- Sn4Si4C5Ge3 [Pm]: LDA average DOS within approximately ±0.4 eV of the Fermi level 0.135 states/eV per atom
- Si₃C [P1̄]: r2SCAN average DOS within approximately ±0.4 eV of the Fermi level 0.097 states/eV per atom
- rock-salt ScN [Fm-3m]: rev-vdW-DF2 average DOS within approximately ±0.4 eV of the Fermi level 0.037 states/eV per atom
- Zn₃VZr₂ [R3̄m]: PBE average DOS within approximately ±0.4 eV of the Fermi level 0.958 states/eV per atom, electron spin polarization in an energy window around EF -8.17 %, largest on-site spin moment 1.295 μB, enthalpy of mixing ΔH_mix from the Fd3̄m end members ZrV₂ and ZrZn₂ 33.22 meV per atom